Simulation summary

short-circuited TiN(001)/PbZr0.5Ti0.5O3(001)/TiN(001) heterostructure with PbZr0.5Ti0.5O3 in the tetragonal P4mm phase, 16 cation planes thick, ending in (Zr,Ti)O2 below and PbO above, ordered alloy, rock-salt TiN strained to fit the film, abrupt single-domain model, polarized away from the top interface, at the interface that the polarization points toward by r2SCAN+rVV10 (remark: not checked against measurements; the electrode is strained by up to 5.5%) -> areal density of contacts from the film's Zr to the electrode's Ti 12.6 per nm², shortest length of contacts from the film's Zr to the electrode's Ti 2.92 Å, mean length of contacts from the film's Zr to the electrode's Ti 2.93 Å